Computed values

formula & space group & theory & cell volume per atom [Å³/atom] \\
\hline
In$_{3}$Au$_{2}$SbP$_{4}$ & Cm & r²SCAN & 21 \\
MgRuIrGe & F-43m & r²SCAN & 14 \\
antiperovskite Na$_{3}$SeH & - & HSE & 18 \\
MgTbNi & Cmcm & GGA-PBEsol & 20 \\